- Ag$_2$GeS$_4$Sr (space group I222), Cu at the Ag position, sublattice concentration 1/8: SG4 substitution energy -0.10 eV
- delafossite copper aluminum oxide (space group R$\bar{3}$m), Ir at the Al position, sublattice concentration 1/7: r²SCAN substitution energy 7.00 eV
- Rh$_3$Sn (space group I4/mmm), Cd at the Sn position, sublattice concentration 1/8: r²SCAN substitution energy 1.08 eV
- inverse Heusler CoGeMn$_2$ (space group F$\bar{4}$3m), Pt at the Co position, sublattice concentration 1/8: PET-OMat-S (machine-learned potential) substitution energy 0.28 eV